First-principles data

We ran RPBE on tetragonal Sn (I41/amd) (β-tin-type (A5) structure, tensile loading along [100] with all remaining stresses relaxed to zero) (remark: not checked against measurements; so low a stress is rough, and there may be a later peak; the structure may change to another form before the highest stress; the functionals may not fail in the same way; the crystal gives way abruptly) and found that its engineering tensile strain at the peak stress is 1.75 %.

We ran RPBE on InN (P63mc) (wurtzite structure, in tension along [10-10], other stresses relaxed) (remark: not checked against measurements) and found that its engineering tensile strain at the peak stress is 20 %.